Computed values

compound, symmetry, system, method, remark, result
phosphorus–niobium neutral-atom pair in isolation, -, "lowest-energy electronic solution found, classical scattering integral over the repulsive part of the pair potential, energy as E_CM", scalar-relativistic CCSD(T), "not checked against measurements; less sure, as one determinant describes the pair poorly", cross section for momentum transfer at an energy of 100 eV 3.85 Å²; cross section for momentum transfer at an energy of 300 eV 2.32 Å²; cross section for momentum transfer at an energy of 1000 eV 1.13 Å²; cross section for momentum transfer at an energy of 3000 eV 0.542 Å²
Si surface vacancy on Mn5Si3-structured Ti5Si3(10-11) with mixed Si–Ti termination, -, most stable bulk-truncated termination, RPBE, the same calculation in r2SCAN missed its lab check on pure metals' adatoms; a lower path may exist; uses lower magnetic states in which it wasn't relaxed, "barrier height for migration along the [010] direction 1.97 eV; diffusion activation energy Q = E_f + E_m along [010], stoichiometric crystal at 300 °C 2.31 eV; hopping barrier across [010] 1.98 eV; activation energy for diffusion perpendicular to [010] (formation + migration), stoichiometric crystal at 300 °C 2.31 eV"
reaction RuO3* → RuO2* + O* on Ru/Si-terminated CsCl-type RuSi(110), -, -, harmonic transition-state theory on rev-vdW-DF2, "this method missed its lab check on barriers; the surface itself rearranges; only an estimate, as no saddle converged; a reactant or product has no intact minimum", log10 of the reverse reaction rate per site in s⁻¹ at unit coverages and 300 °C 3.6
Cu_6 cluster on H-terminated 4H-SiC(0001) (one H per top-layer Si atom), -, most stable of the structures adsorbed flat, r2SCAN+rVV10, -, "closest Cu···Cu contact within the cluster 2.34 Å; distance to the nearest surface H atom 1.59 Å; q_B(cluster) 0.02 e; net Hirshfeld spin moment of the cluster 0.0 μ_B; cluster–support adhesion energy, E_adh (gas-phase cluster fixed in the adsorbed geometry as reference, positive for binding) 1.58 eV"
germanium dangling bond backed by three germanium atoms near the interface between nitrided GeO2 and (001) germanium, -, at a depth of 0.9 Å in the Ge from interface 2, HSE, one site in one model; this method missed its lab check, "isotropic hyperfine coupling constant A_iso of the 73Ge nucleus with the most spin density, charge state 0 -195.9 MHz"
tetragonal Ru2Al3, "I4/mmm, tetragonal", tungsten incorporated on the ruthenium sublattice (W(Ru)), r2SCAN + defect scattering theory, not checked against measurements, "Δρ_0,avg/c in the dilute limit 33.8 μΩ cm per at.%; residual resistivity increase per at.% of defects along [100], dilute limit 29.5 μΩ cm per at.%; residual resistivity increase per at.% of defects along [001], dilute limit 42.2 μΩ cm per at.%"
gaseous Co(OMe)2⁺, -, "quintet, cation of: dimethoxocobalt", ωB97X-D3(BJ), -, zero-point vibrational energy 2.252 eV
amorphous InGaZnO_x (In/Ga/Zn molar ratio 2/1/2), -, "O vacancy (charge +1; the missing O was bonded to 1 In, 1 Ga and 1 Zn; nearest metals Ga at 1.7 Å, Zn at 1.9 Å, In at 2.1 Å, Zn at 3.3 Å and In at 3.4 Å)", HSE06 on r2SCAN geometries, not checked against measurements; a learned potential made the glass; this form is never the stable one in HSE06, "overall ESR hyperfine broadening from In, Ga and H nuclei (standard deviation σ) 67.3 mT; root-mean-square width of the entire electron spin resonance spectrum arising from indium, gallium and hydrogen hyperfine interactions (neglecting the nucleus that broadens it most) 28.1 mT; fractional spin participation ratio in a supercell of approximately 160 atoms 0.072"
substitutional Ag on one Si site 4.1 Å below the Si-terminated NbSi2(10-12) surface, -, -, RPBE on rescaled rev-vdW-DF2 geometries, the same calculation in rev-vdW-DF2 missed its lab check on pure metals, "E_sub (Ag replacing Si, solid Ag and Si as references) 2.49 eV"
[Co(NO3)(H2O)5]⁺(aq) = [Co(NO3)(OH)(H2O)4](aq) + H⁺(aq), -, "ligand, in any protonation state: nitrate", r2SCAN-D4/SMD//B3LYP-D4 with no outer waters and a literature proton hydration energy, the same calculation in ωB97M-V/SMD missed its lab check; the method's mean absolute error on like measurements is 4.0 log units, ionisation constant pKa at 25 °C 9.9
Ag substituted at the Ti position in non-crystalline Ti35Al15N50, -, averaged over sites, RPBE on r2SCAN geometries, not checked against measurements; a learned potential made the glass, E_sub (vs. bulk Ag and bulk Ti) 3.37 eV
amorphous SiO2 surface with an OH density of 4.1 nm⁻², -, "reaction O-H* + Hf(NMe2)4 → O-Hf(NMe2)3* + HNMe2 (Hf(NMe2)4 = tetrakis(dimethylamido)hafnium) at a full inhibitor layer of pivalic acid (bound by tBuCOOH + OH* → C5H9O2* + H2O; 2.8 per nm²), less one molecule per cell,, lateral cell area: 1.45 nm²", optB88-vdW//r2SCAN+rVV10, "not checked against measurements; from a constrained structure, not a true saddle; one patch of a glass that a learned potential made; the slab has a lower form; the true top may be higher", ΔE_TS (vs. separated reactants) -0.94 eV; activation barrier relative to the adsorbed state 0.38 eV
zinc-blende GaAs, "F-43m, cubic", "gallium vacancy next to silicon incorporated on the gallium sublattice (V(Ga)–Si(Ga)), charge -2, atom: Si with 4 As at 2.36 to 2.42 Å, part of the defect", HSE06 ΔSCF on r2SCAN geometries, such values missed their lab check; one k-point can split like atoms by about 0.3 eV; the frozen core may make Si's shifts 10 to 20% too large, Si 2p core-level binding energy shift relative to substitutional Si on the Ga site in charge state +1 -0.88 eV
AlMe adsorbed on bare Cu(111), -, "not dissociated, surface concentration 1.14E14 cm-2", rev-vdW-DF2, -, d_min(Al_ads-Cu_surf) 2.42 Å
amorphous Al2O3 surface with an OH density of 7.2 nm⁻², -, "MoOF4 adsorbed on a full inhibitor layer of aniline (bound by aniline + OH* → C6H6N* + H2O; 4.5 per nm²), lateral cell area: 1.11 nm²", transition-state theory on optB88-vdW//r2SCAN+rVV10, not checked against measurements; one patch of a glass that a learned potential made; the slab has a lower form; with estimated vibrations, common logarithm of k_des in s⁻¹ for the molecularly adsorbed species leaving intact at 250 °C 12.1; common logarithm of k_des in s⁻¹ for the molecularly adsorbed species leaving intact at 400 °C 12.9
hexagonal Ru, "P63/mmc, hexagonal", "jump of one host Ru atom into a neighboring Ru vacancy, hop length 2.7 Å, hop vector (1, 1, 0) in units of the lattice vectors a, b, c", RPBE, not checked against measurements, migration energy E_m 2.17 eV
OH-terminated amorphous InGaZnO4 (6.9 OH nm⁻²), -, "In atom (bonded to 3 C, and to O of the surface) of intact adsorbed InEt3, at a coverage of 0.86/nm²", PBEsol ΔSCF on r2SCAN+rVV10 geometries, "its lab check passed, but had no case like this; one small patch, and a learned potential made the glass; the surface is metastable, as it has a lower form", ΔBE(In 3d5/2) vs. the substrate peak -0.55 eV
non-crystalline In-Zn oxide of metal composition In:Zn = 5:1, -, "Zn atom (neighbours O at 1.98, 1.99, 2.09, 2.10 and 2.11 Å; nearest metal Zn at 2.86 Å; 4.25 Å from the defect) at an O vacancy holding two H (charge +1; as two H on metals; the missing O was bonded to 3 In; nearest metals In at 2.1 Å, In at 2.1 Å, In at 2.2 Å, Zn at 3.3 Å and Zn at 3.4 Å)", r²SCAN, a learned potential made the glass; the structure isn't a minimum in HSE06; the isotropic part lacks core polarization; this form is never the stable one in HSE06, A_iso(⁶⁷Zn) -23.8 MHz; principal ⁶⁷Zn hyperfine coupling constant of smallest magnitude -19.3 MHz; intermediate-magnitude principal component of the zinc-67 hyperfine interaction -20.9 MHz; ⁶⁷Zn hyperfine principal value (largest in magnitude) -31.1 MHz
"SiOₓ (amorphous, x = 1.75, cell formula Si40O70)", -, "reaction Si-O + NH3 → Si-NH2 + H-O of one molecule with one Si-O bond, reacted configuration for one typical 1.61 Å bond, starting first shell of attacked Si: 4 O, of departing O: 2 Si, starting angle at O 142°", r2SCAN+rVV10, the glass is a bond-switching model, Si–O distance (attacked atom to leaving atom) 3.02 Å; Si(attacked)–N(molecule) distance 1.69 Å; d(N_molecule–H_transferred) 2.78 Å; interatomic distance between the departing O and the migrating H 0.97 Å
gaseous SOCl, -, name: chlorooxosulfur, ωB97M-V//ωB97X-D3(BJ), -, "E(cation, optimized) − E(cation, neutral geometry) -0.25 eV"
(201) TB in β-Ga2O3, -, -, r²SCAN, may depend on the cell's size, site-to-nucleus distance of the largest interstitial site 2.05 Å
gaseous PBr, -, name: phosphorus monobromide, binary-encounter-Bethe (BEB) theory on Hartree-Fock orbitals with an ωB97M-V threshold, not checked against measurements, total ionisation cross section σ_ion for 10 eV electrons 0.231 Å²; total ionisation cross section σ_ion for 12 eV electrons 0.706 Å²; total ionisation cross section σ_ion for 15 eV electrons 2.03 Å²; total ionisation cross section σ_ion for 20 eV electrons 4.04 Å²; total ionisation cross section σ_ion for 30 eV electrons 6.34 Å²; total ionisation cross section σ_ion for 50 eV electrons 7.75 Å²
gaseous WOBr3, -, name: tribromooxotungsten, PBE0-D3(BJ)//ωB97X-D3(BJ), not checked against measurements, vertical IP 8.08 eV; ionization energy (adiabatic) 7.74 eV; EA (vertical) 2.18 eV; adiabatic electron affinity E_ea 2.49 eV; anion VDE 2.76 eV
freestanding MgO thin film with (100) surfaces and 8 cation layers derived from the Fm-3m rocksalt structure, -, "2×2 cell, with 1 × (O replaced by 2 Cl) on each face per 35 Å² cell", r2SCAN+rVV10, not checked against measurements, "surface energy (mean of both faces, relative to the crystal and free HCl and H2O at 0 K) 1.1 J/m^2; energy relative to the bulk rock salt (Fm-3m) phase and free HCl and H2O at 0 K 147.1 meV per cation; substitution energy per O replaced with 2 Cl, relative to the clean slab, with HCl as reactant and H2O as by-product (negative if exothermic) -0.455 eV; magnitude of the vacuum-level offset between the two faces 0.00 eV; ΔIP vs. bare film (bulk VBM reference, mean of both surfaces) 3.15 eV"
amorphous HfO2 with 6.7 OH per nm², -, "HfCl4 adsorbed on a full inhibitor layer of butylphosphonic acid (bound by BuPO3H2 + OH* → PC4H10O3* + H2O; 3.3 per nm²), 1.19 nm² cell", ωB97M-V//r2SCAN+rVV10, not checked against measurements; it binds more strongly between the inhibitors; one patch of a glass that a learned potential made, molecular adsorption energy (negative if bound) -1.57 eV
the aqueous cleavage of the Si-O bond of SiH(OSiH3)2-OSiH3 (a cluster model of hydrogen silsesquioxane) by H3PO4, -, "3 further explicit waters, etchant at 1 mol/L, associative path", ωB97M-V/SMD//B3LYP-D4, this method missed its lab check, "electronic energy change on forming the reactant complex from the isolated reactants -41.6 kJ/mol; E_el(TS1, Si-O formation) − E_el(separated reactants) -4.1 kJ/mol; electronic energy of the adduct intermediate relative to the separated reactants -9.1 kJ/mol; ΔE(TS2, Si–O cleavage + H transfer) vs. separated reactants 2.4 kJ/mol; E_el(product complex) − E_el(separated reactants) -36.4 kJ/mol"
gas-phase La(SiH3)Cl2 fragmentation yielding LaCl2 and SiH3, -, -, PBE0-D3(BJ)//ωB97X-D3(BJ), not checked against measurements, D_0 2.32 eV
amorphous In-Ga oxide (In:Ga = 1:5), -, "Ga atom (bonded to 4 O; 3.71 Å from the defect) at interstitial H (charge -1; as a hydroxyl; nearest metals Ga at 2.4 Å, Ga at 2.4 Å, In at 2.5 Å, In at 2.6 Å and Ga at 3.0 Å)", r²SCAN, "such values missed their lab check; a learned potential made the glass; metals trap two of the electrons, and in HSE06 such forms are almost never as stable as charge +1", quadrupole interaction constant C_Q of the ⁷¹Ga nucleus 14.7 MHz; asymmetry parameter of the nuclear quadrupole interaction 0.76
perovskite BaZrO3, -, "(111) film at 0% biaxial strain, space group C2/m", HSE06 on r2SCAN+rVV10 geometries, not checked against measurements; its symmetry isn't settled, theoretical bandgap energy 4.8 eV
the reaction Mo(PF3)* → Mo* + PF3* on Mo(110), -, -, optB88-vdW//rev-vdW-DF2, this method puts whole depositions too far uphill, "reaction energy relative to isolated adsorbed species, without coadsorbate interactions 0.24 eV"
the reaction Me-amd* + HI* → HMe-amd* + I* on Ir(111), -, "HMe-amd: N,N'-dimethylacetamidine, Me-amd: N,N'-dimethylacetamidinate", optB88-vdW//rev-vdW-DF2, not checked against measurements, "reaction energy relative to isolated adsorbed species, without coadsorbate interactions -1.51 eV"
monoclinic HfO2(010) slab contacted on both sides by TiN(001), -, N atom (bonded to 5 Ti at 2.04 to 2.18 Å and 1 Hf at 2.68 Å; in the electrode's outer plane) in a stack, r2SCAN ΔSCF, "atoms' shifts narrowly missed their lab check; one small model of the interface; the stack has a lower, rebuilt form", "N 1s CEBE (zero at E_F, scale calibrated to one measured line) 396.92 eV; relative N 1s binding energy (mean line inside the electrode set to zero) -0.11 eV"